Calculated properties

tetragonal V2Ir3Ga (#123) was studied in GGA-PBEsol, where its volume per atom equals 13.6 Å³/atom.
orthorhombic Cs3RbAuBr3 (#38) was studied in GGA-PBEsol (remark: doubtful), where its average electron effective mass equals 0.63 mₑ.